At the SCAN level, a neutral selenium vacancy in InScSe2 (space group #166) (28-atom simulation cell) shows a calculated max. energy gap near E_F of 0.577 eV and a calculated E_gap (HOMO-LUMO) of 0.577 eV.